Relaxed structures from a DFT study of H on Sb's site in GaAlSb2 (P-4m2)

They can include metastable forms and reference structures, such as a clean host or a free molecule. Learned potentials proposed many of the starting structures, and made any amorphous part.

A periodic cell (Al12Ga12HSb23, charge -3, net moment 1 μB), relaxed in HSE06:
48
Lattice="-4.3383 -8.6766 -6.1288 4.3383 -8.6766 6.1288 -8.6766 4.3383 6.1288" pbc="T T T"
H -5.445 -7.087 -4.29
Al -2.256 -10.911 -3.152
Al -6.538 -6.627 -3.115
Sb -2.124 -13.061 -1.598
Sb -2.125 -8.734 -1.591
Sb -6.442 -4.416 -1.613
Sb -2.086 -4.38 -1.607
Sb -6.501 -8.775 -1.549
Ga -4.254 -4.353 -0.075
Ga -8.695 -4.346 -0.13
Ga -4.293 -8.724 -0.049
Ga 0.01 -4.262 0.062
Ga 0.453 -15.463 1.067
Sb 0.024 -1.945 1.344
Sb -4.319 -10.896 1.494
Sb 0.064 -10.944 1.464
Sb -8.668 -6.496 1.496
Sb -4.301 -6.529 1.469
Sb 0.043 -6.536 1.49
Sb -8.614 -2.208 1.508
Sb -4.267 -2.186 1.487
Al -10.904 -2.243 2.948
Al -2.111 -10.899 2.993
Al -2.131 -6.574 3.034
Al -6.474 -6.499 3.018
Al -2.027 -2.253 2.978
Al -6.44 -2.139 3.034
Al -6.45 -10.925 3.112
Al 2.16 -10.765 3.125
Al 2.165 -6.651 3.112
Sb -6.485 -8.663 4.546
Sb -2.138 -8.745 4.577
Sb -2.149 -4.395 4.571
Sb -6.473 -4.328 4.573
Sb -6.492 0.033 4.591
Sb -6.728 -12.941 4.815
Sb 2.456 -8.693 4.766
Ga 0.123 -8.705 6.014
Ga -8.66 -8.921 6.141
Ga -4.324 -8.695 6.119
Ga -8.668 -4.395 6.118
Ga -4.307 -4.365 6.143
Ga 0.056 -4.397 6.084
Ga -4.322 -0.028 6.141
Sb -0.053 -6.559 7.637
Sb -4.326 -6.527 7.689
Sb -4.313 -2.196 7.684
Al -2.165 -6.367 9.284

A periodic cell (Al12Ga12HSb23, charge +2), relaxed in DD-RSH-CAM:
48
Lattice="-4.3383 -8.6766 -6.1288 4.3383 -8.6766 6.1288 -8.6766 4.3383 6.1288" pbc="T T T"
H -4.348 -6.482 -3.487
Al -6.156 -6.503 -2.976
Al -2.506 -6.495 -2.993
Sb -2.235 -13.008 -1.619
Sb -2.233 -8.701 -1.555
Sb -6.451 -8.688 -1.519
Sb -6.468 -4.324 -1.502
Sb -2.235 -4.291 -1.542
Ga -4.319 -13.02 0.043
Ga -8.683 -4.342 0.011
Ga -4.332 -8.707 0.065
Ga -4.344 -4.289 0.068
Sb -8.685 -6.523 1.495
Sb -4.313 -6.5 1.533
Sb -0.026 -6.513 1.519
Sb -0.077 -2.213 1.546
Sb -4.299 -10.866 1.575
Sb 0.026 -10.803 1.555
Sb -8.941 -2.18 1.559
Sb -4.439 -2.152 1.607
Al -6.527 -10.849 3.002
Al -10.861 -6.48 2.989
Al -6.509 -6.484 3.011
Al -2.141 -10.847 3.107
Al -2.171 -6.515 3.089
Al -6.685 -2.167 3.059
Al -2.244 -2.169 3.098
Sb -6.443 -13.03 4.502
Sb -6.423 -8.682 4.525
Sb 2.084 -8.671 4.506
Sb -2.148 -8.682 4.623
Sb -6.516 -4.343 4.555
Sb -2.128 -4.345 4.597
Sb -6.521 0.008 4.551
Ga -8.688 3.887 5.749
Ga -8.667 -8.239 5.769
Ga -8.688 -4.302 6.06
Ga -4.328 -4.349 6.076
Ga -8.696 -0.036 6.069
Ga -4.342 0.014 6.068
Ga -4.321 -8.696 6.162
Ga 0.006 -8.693 6.181
Sb -4.219 -6.5 7.625
Sb -4.32 -2.17 7.581
Sb 0.303 -6.517 7.673
Al -6.409 -6.523 9.122
Al -1.989 -6.544 9.115
Al -6.475 -2.16 9.097

A periodic cell (Al12Ga12HSb23, charge +1, net moment 1 μB), relaxed in DD-RSH-CAM:
48
Lattice="-4.3383 -8.6766 -6.1288 4.3383 -8.6766 6.1288 -8.6766 4.3383 6.1288" pbc="T T T"
H -4.373 -6.488 -3.406
Al -6.163 -6.505 -2.965
Al -2.541 -6.504 -3.025
Sb -2.206 -13.032 -1.613
Sb -2.243 -8.708 -1.572
Sb -2.243 -4.3 -1.56
Sb -6.457 -8.698 -1.514
Sb -6.465 -4.318 -1.497
Ga -4.298 -13.034 0.023
Ga -8.703 -4.337 -0.019
Ga -4.33 -8.707 0.059
Ga -4.337 -4.289 0.07
Sb 0.031 -10.883 1.515
Sb -8.697 -6.513 1.491
Sb -4.328 -6.506 1.539
Sb -0.031 -6.518 1.486
Sb -8.945 -2.181 1.542
Sb -0.063 -2.123 1.482
Sb -4.282 -10.874 1.555
Sb -4.418 -2.143 1.598
Al -6.494 -10.867 3.007
Al -10.884 -6.505 2.99
Al -6.531 -6.496 3.024
Al -6.678 -2.167 3.047
Al -2.117 -10.845 3.092
Al -2.167 -6.519 3.081
Al -2.198 -2.175 3.079
Sb -6.485 -13.026 4.529
Sb -6.446 -8.697 4.526
Sb 2.152 -8.675 4.537
Sb -2.134 -8.682 4.624
Sb -6.518 -4.343 4.559
Sb -2.129 -4.349 4.599
Sb -6.528 0.007 4.555
Ga -8.662 -8.557 5.926
Ga -4.329 -8.702 6.133
Ga -8.703 -4.34 6.055
Ga -4.328 -4.345 6.088
Ga -8.712 0.001 6.067
Ga -4.349 0.005 6.082
Ga 0.045 -8.684 6.156
Sb -4.231 -6.513 7.623
Sb -4.326 -2.171 7.605
Sb 0.292 -6.517 7.682
Al -6.425 -6.507 9.13
Al -2.011 -6.525 9.135
Al -6.512 -2.185 9.112
Ga -4.33 -4.318 12.152

A periodic cell (Al12Ga12HSb23), relaxed in DD-RSH-CAM with forces of up to 0.12 eV/Å left:
48
Lattice="-4.3383 -8.6766 -6.1288 4.3383 -8.6766 6.1288 -8.6766 4.3383 6.1288" pbc="T T T"
Al -2.858 -6.251 -3.634
H -4.781 -6.606 -3.415
Al -2.129 -10.897 -2.993
Al -6.382 -6.533 -2.887
Sb -2.319 -8.498 -1.841
Sb -2.305 -4.362 -1.717
Sb -6.538 -8.737 -1.461
Sb -6.516 -4.293 -1.495
Sb -1.891 -13.054 -1.374
Ga -4.195 -13.024 -0.04
Ga -4.283 -8.689 -0.048
Ga -4.333 -4.318 0
Ga -8.67 -4.294 0.055
Sb 0.029 -10.875 1.391
Sb -4.247 -10.852 1.497
Sb -8.693 -6.516 1.517
Sb -4.328 -6.516 1.502
Sb 0.011 -6.539 1.469
Sb -4.383 -2.175 1.552
Sb 0.002 -2.245 1.558
Sb -8.887 -2.125 1.559
Al -6.449 -10.8 2.995
Al -2.071 -10.848 3.032
Al -6.509 -6.505 3.036
Al -2.145 -6.505 3.029
Al -6.627 -2.165 3.017
Al -2.204 -2.18 3.08
Sb -6.407 -12.996 4.517
Sb -6.515 -4.327 4.55
Sb -6.447 -8.674 4.563
Sb -2.072 -8.671 4.559
Sb 2.168 -8.647 4.571
Sb -2.094 -4.361 4.593
Sb -6.536 0.001 4.551
Ga -8.805 -4.311 5.925
Ga -8.604 4.016 5.889
Ga -8.778 -0.061 5.978
Ga -4.256 -8.722 6.065
Ga -4.314 -4.351 6.091
Ga -4.395 -0.027 6.145
Ga 0.044 -8.685 6.165
Ga -8.269 -9.065 6.501
Sb -4.272 -6.533 7.611
Sb 0.189 -6.497 7.67
Sb -4.332 -2.199 7.653
Al -6.497 -6.464 9.108
Al -2.07 -6.525 9.128
Al -6.492 -2.093 9.194

A periodic cell (Al12Ga12HSb23, charge -1, net moment 1 μB), relaxed in DD-RSH-CAM with forces of up to 0.12 eV/Å left:
48
Lattice="-4.3383 -8.6766 -6.1288 4.3383 -8.6766 6.1288 -8.6766 4.3383 6.1288" pbc="T T T"
Al -3.079 -6.509 -3.969
H -4.876 -6.543 -3.447
Al -2.182 -10.936 -3.015
Al -6.453 -6.521 -2.891
Sb -2.319 -8.538 -1.838
Sb -2.317 -4.501 -1.838
Sb -6.538 -8.746 -1.475
Sb -6.498 -4.295 -1.485
Sb -1.917 -13.078 -1.384
Ga -0.135 -8.645 -0.185
Ga -0.149 -4.397 -0.182
Ga -4.281 -8.698 -0.052
Ga -4.214 -13.032 -0.033
Ga -8.683 -4.29 -0.006
Ga -4.269 -4.321 -0.046
Ga -12.694 -4.102 0.337
Sb -4.262 -10.858 1.505
Sb 0.074 -10.805 1.487
Sb -8.713 -6.511 1.506
Sb -4.326 -6.511 1.49
Sb 0.033 -6.523 1.487
Sb -4.375 -2.179 1.534
Sb 0.004 -2.233 1.491
Sb -8.945 -2.158 1.552
Al -6.448 -10.854 3.03
Al -2.083 -10.844 3.043
Al -6.517 -6.514 3.014
Al -2.142 -6.515 3.025
Al -6.647 -2.184 2.984
Al -2.166 -2.193 3.048
Al 2.197 -6.533 3.126
Sb -6.526 -4.338 4.545
Sb -6.554 -0.025 4.544
Sb -6.475 -13.029 4.554
Sb -6.446 -8.681 4.554
Sb -2.065 -8.669 4.578
Sb -2.112 -4.364 4.59
Sb 2.417 -8.649 4.764
Ga -4.263 -8.735 6.083
Ga 0.129 -8.694 6.111
Ga -4.324 -4.358 6.103
Ga -4.401 -0.038 6.14
Ga -8.334 -8.936 6.461
Sb -4.301 -6.542 7.63
Sb 0.136 -6.519 7.665
Sb -4.334 -2.204 7.669
Al -2.105 -6.524 9.148
Al -6.455 -6.445 9.239

A periodic cell (Al12Ga12HSb23, charge -2), relaxed in DD-RSH-CAM:
48
Lattice="-4.3383 -8.6766 -6.1288 4.3383 -8.6766 6.1288 -8.6766 4.3383 6.1288" pbc="T T T"
H -5.4 -6.93 -4.193
Al -2.266 -10.936 -3.187
Al -6.614 -6.658 -3.086
Sb -2.177 -13.094 -1.648
Sb -6.508 -8.807 -1.553
Sb -2.13 -8.807 -1.578
Sb -6.438 -4.433 -1.627
Sb -2.099 -4.402 -1.638
Ga -8.686 -4.366 -0.138
Ga -4.256 -4.364 -0.078
Ga -4.309 -8.722 -0.043
Ga 0.004 -4.271 0.046
Ga 0.517 -15.241 1.179
Sb 0.008 -1.92 1.324
Sb 0.06 -10.999 1.466
Sb -4.32 -10.902 1.49
Sb 0.028 -6.557 1.479
Sb -8.669 -6.501 1.5
Sb -4.296 -6.529 1.469
Sb -8.549 -2.224 1.489
Sb -4.253 -2.193 1.488
Al -2.122 -10.922 2.986
Al -2.133 -6.589 3.03
Al -6.47 -6.465 2.997
Al -10.756 -2.324 2.992
Al -2.021 -2.275 2.972
Al -6.409 -2.129 3.042
Al -6.446 -10.916 3.103
Al 2.155 -10.783 3.118
Al 2.153 -6.694 3.089
Sb -6.441 -8.639 4.501
Sb -2.14 -8.762 4.563
Sb -2.148 -4.412 4.557
Sb -6.466 -4.318 4.569
Sb -6.494 0.046 4.593
Sb 2.434 -8.709 4.778
Sb -6.756 -12.871 4.876
Ga -8.664 -8.869 5.974
Ga 0.095 -8.709 6.03
Ga -4.312 -8.691 6.128
Ga -8.656 -4.427 6.111
Ga -4.299 -4.361 6.137
Ga 0.04 -4.406 6.092
Ga -4.327 -0.036 6.149
Sb -4.331 -6.515 7.701
Sb -0.113 -6.548 7.671
Sb -4.314 -2.201 7.693
Al -2.222 -6.334 9.345

A periodic cell (Al12Ga12HSb23, charge -4), relaxed in DD-RSH-CAM:
48
Lattice="-4.3383 -8.6766 -6.1288 4.3383 -8.6766 6.1288 -8.6766 4.3383 6.1288" pbc="T T T"
Ga -4.294 -8.146 -5.414
Al -5.897 -6.502 -3.659
Al -2.766 -6.528 -3.671
Al -2.167 -10.925 -3.023
H -4.325 -6.485 -2.9
Sb -6.482 -8.562 -1.771
Sb -2.191 -8.566 -1.755
Sb -6.494 -4.468 -1.777
Sb -2.181 -4.46 -1.758
Sb -1.972 -13.042 -1.388
Ga -4.342 -8.709 -0.162
Ga -8.632 -4.326 -0.15
Ga -4.348 -4.339 -0.177
Ga -0.078 -8.693 -0.086
Ga 0.019 -13.546 0.694
Sb -4.375 -6.523 1.428
Sb -4.323 -2.177 1.426
Sb -4.355 -10.843 1.478
Sb 0.026 -10.848 1.502
Sb -8.682 -6.506 1.47
Sb 0.04 -6.511 1.486
Sb -8.763 -2.209 1.496
Sb 0.044 -2.171 1.483
Al -2.152 -10.835 3.021
Al -2.187 -6.512 2.973
Al -6.528 -2.176 2.956
Al -2.137 -2.182 3.005
Al -6.496 -10.849 3.109
Al -6.525 -6.594 3.059
Al 2.184 -6.488 3.13
Al 2.131 -10.748 3.163
Sb -6.518 -4.348 4.533
Sb -6.507 -0.003 4.526
Sb -2.192 -8.653 4.553
Sb -2.187 -4.356 4.55
Sb -6.653 -12.978 4.714
Sb -6.676 -8.714 4.705
Sb 2.365 -8.599 4.757
Ga -8.738 0.004 6.034
Ga -4.267 0.009 6.013
Ga -4.388 -8.703 6.09
Ga 0.028 -8.597 6.072
Ga -4.354 -4.354 6.126
Ga 0.039 -4.381 6.072
Sb -4.33 -2.145 7.635
Sb -4.372 -6.523 7.684
Sb 0.08 -6.484 7.708
Al -2.155 -6.423 9.206

A periodic cell (Al12Ga12HSb23, charge -3, net moment 1 μB), relaxed in DD-RSH-CAM:
48
Lattice="-4.3383 -8.6766 -6.1288 4.3383 -8.6766 6.1288 -8.6766 4.3383 6.1288" pbc="T T T"
H -5.452 -7.105 -4.298
Al -2.26 -10.905 -3.158
Al -6.529 -6.63 -3.124
Sb -2.123 -13.055 -1.607
Sb -6.5 -8.774 -1.557
Sb -2.125 -8.733 -1.597
Sb -6.445 -4.42 -1.625
Sb -2.087 -4.384 -1.617
Ga -4.256 -4.353 -0.075
Ga -8.7 -4.345 -0.134
Ga -4.295 -8.726 -0.047
Ga 0.009 -4.252 0.065
Ga 0.444 -15.505 1.046
Sb 0.024 -1.914 1.335
Sb -4.324 -10.899 1.504
Sb 0.069 -10.947 1.474
Sb -8.669 -6.493 1.502
Sb -4.301 -6.53 1.475
Sb 0.046 -6.533 1.5
Sb -8.618 -2.211 1.516
Sb -4.266 -2.184 1.493
Al -10.917 -2.247 2.94
Al -2.112 -10.9 2.992
Al -2.132 -6.575 3.034
Al -6.476 -6.497 3.018
Al -2.022 -2.25 2.973
Al -6.44 -2.136 3.034
Al -6.454 -10.927 3.119
Al 2.165 -10.759 3.135
Al 2.17 -6.653 3.119
Sb -6.487 -8.661 4.543
Sb -2.132 -8.747 4.572
Sb -2.146 -4.393 4.561
Sb -6.472 -4.326 4.567
Sb -6.493 0.036 4.586
Sb -6.753 -12.94 4.825
Sb 2.487 -8.687 4.78
Ga 0.134 -8.704 6.014
Ga -8.662 -8.93 6.145
Ga -4.322 -8.696 6.122
Ga -8.668 -4.394 6.118
Ga -4.304 -4.364 6.142
Ga 0.058 -4.399 6.085
Ga -4.321 -0.027 6.141
Sb -0.054 -6.559 7.646
Sb -4.324 -6.526 7.697
Sb -4.313 -2.195 7.692
Al -2.165 -6.361 9.289

A periodic cell (Al12Ga12HSb23, charge +1, net moment 1 μB), relaxed in HSE06 with forces of up to 0.12 eV/Å left:
48
Lattice="-4.3383 -8.6766 -6.1288 4.3383 -8.6766 6.1288 -8.6766 4.3383 6.1288" pbc="T T T"
H -4.354 -6.473 -3.36
Al -6.185 -6.511 -2.951
Al -2.497 -6.514 -2.977
Sb -2.248 -13.039 -1.643
Sb -2.231 -8.727 -1.551
Sb -6.464 -8.708 -1.513
Sb -6.476 -4.325 -1.482
Sb -2.226 -4.307 -1.532
Ga -4.314 -13.042 0.033
Ga -8.722 -4.336 -0.021
Ga -4.335 -8.709 0.054
Ga -4.338 -4.289 0.068
Sb -4.296 -10.874 1.548
Sb 0.024 -10.848 1.54
Sb -8.7 -6.511 1.487
Sb -4.319 -6.507 1.529
Sb -0.027 -6.529 1.489
Sb -0.058 -2.148 1.457
Sb -8.924 -2.187 1.551
Sb -4.401 -2.143 1.587
Al -6.503 -10.899 3.011
Al -10.896 -6.501 2.972
Al -6.522 -6.492 3.008
Al -6.653 -2.169 3.048
Al -2.143 -10.857 3.099
Al -2.163 -6.526 3.081
Al -2.179 -2.181 3.065
Sb -6.507 -13.053 4.536
Sb -6.424 -8.7 4.507
Sb 2.175 -8.706 4.539
Sb -2.142 -8.689 4.627
Sb -2.134 -4.351 4.597
Sb -6.516 -4.35 4.56
Sb -6.527 0.003 4.557
Ga -8.681 -8.3 5.759
Ga -8.67 -12.959 6.079
Ga 0.056 -8.69 6.137
Ga -8.693 -4.335 6.062
Ga -4.329 -4.346 6.089
Ga -8.698 -0.015 6.084
Ga -4.353 0.004 6.084
Ga -4.326 -8.702 6.151
Sb -4.244 -6.512 7.623
Sb -4.329 -2.173 7.603
Sb 0.278 -6.534 7.675
Al -6.425 -6.525 9.143
Al -2.019 -6.53 9.133
Al -6.509 -2.224 9.112

A periodic cell (Al12Ga12HSb23, charge -1, net moment 1 μB), relaxed in HSE06:
48
Lattice="-4.3383 -8.6766 -6.1288 4.3383 -8.6766 6.1288 -8.6766 4.3383 6.1288" pbc="T T T"
Al -3.065 -6.491 -3.966
H -4.891 -6.502 -3.44
Al -2.177 -10.915 -3.018
Al -6.461 -6.493 -2.883
Sb -2.314 -8.524 -1.825
Sb -2.323 -4.464 -1.814
Sb -6.533 -8.727 -1.475
Sb -6.495 -4.268 -1.478
Sb -1.94 -13.061 -1.382
Ga -0.134 -8.621 -0.171
Ga -0.138 -4.375 -0.183
Ga -4.282 -8.678 -0.051
Ga -4.227 -13.009 -0.021
Ga -8.675 -4.273 -0.003
Ga -4.277 -4.306 -0.036
Ga -12.696 -4.089 0.325
Sb -4.268 -10.831 1.505
Sb 0.07 -10.78 1.498
Sb -8.706 -6.492 1.502
Sb -4.315 -6.501 1.49
Sb 0.029 -6.495 1.486
Sb -4.374 -2.156 1.525
Sb 0.005 -2.213 1.485
Sb -8.932 -2.139 1.54
Al -6.454 -10.829 3.038
Al -6.508 -6.489 3.011
Al -2.139 -6.494 3.035
Al -6.638 -2.167 2.987
Al -2.164 -2.176 3.047
Al -2.095 -10.817 3.05
Al 2.197 -6.511 3.121
Sb -6.545 -0.007 4.547
Sb -6.468 -13.008 4.56
Sb -6.439 -8.65 4.559
Sb -2.076 -8.647 4.593
Sb -6.534 -4.32 4.553
Sb -2.117 -4.341 4.602
Sb 2.398 -8.623 4.772
Ga -4.27 -8.705 6.094
Ga 0.117 -8.664 6.122
Ga -4.331 -4.328 6.101
Ga -4.391 -0.016 6.136
Ga -8.348 -8.891 6.442
Sb -4.306 -6.509 7.623
Sb 0.129 -6.491 7.67
Sb -4.333 -2.181 7.663
Al -2.113 -6.503 9.152
Al -6.457 -6.42 9.243

A periodic cell (Al12Ga12HSb23, charge +1, net moment 1 μB), relaxed in DD-RSH-CAM:
48
Lattice="-4.3383 -8.6766 -6.1288 4.3383 -8.6766 6.1288 -8.6766 4.3383 6.1288" pbc="T T T"
H -4.357 -6.477 -3.373
Al -6.141 -6.512 -2.97
Al -2.542 -6.517 -3.004
Sb -2.233 -13.038 -1.633
Sb -2.238 -8.723 -1.567
Sb -2.231 -4.314 -1.554
Sb -6.456 -8.705 -1.526
Sb -6.47 -4.332 -1.497
Ga -4.309 -13.045 0.038
Ga -8.717 -4.333 -0.025
Ga -4.335 -8.716 0.055
Ga -4.334 -4.283 0.062
Sb 0.03 -10.863 1.537
Sb -8.698 -6.511 1.485
Sb -4.312 -6.505 1.52
Sb -0.027 -6.516 1.493
Sb -0.068 -2.123 1.458
Sb -4.301 -10.88 1.561
Sb -8.951 -2.191 1.557
Sb -4.412 -2.141 1.596
Al -6.512 -10.895 3.02
Al -10.902 -6.507 2.967
Al -6.514 -6.496 3
Al -6.671 -2.172 3.041
Al -2.14 -10.86 3.095
Al -2.165 -6.533 3.084
Al -2.186 -2.187 3.069
Sb -6.516 -13.045 4.547
Sb -6.436 -8.697 4.514
Sb 2.179 -8.695 4.548
Sb -2.146 -8.696 4.629
Sb -6.518 -4.351 4.553
Sb -2.13 -4.358 4.597
Sb -6.525 0.001 4.551
Ga -8.678 -8.364 5.806
Ga -8.673 -12.9 6.116
Ga 0.053 -8.688 6.141
Ga -4.33 -4.35 6.085
Ga -8.697 -4.333 6.064
Ga -8.701 -0.001 6.078
Ga -4.347 0.004 6.077
Ga -4.335 -8.706 6.156
Sb -4.229 -6.513 7.626
Sb -4.327 -2.175 7.601
Sb 0.303 -6.532 7.686
Al -6.413 -6.519 9.14
Al -2.004 -6.526 9.137
Al -6.503 -2.218 9.115
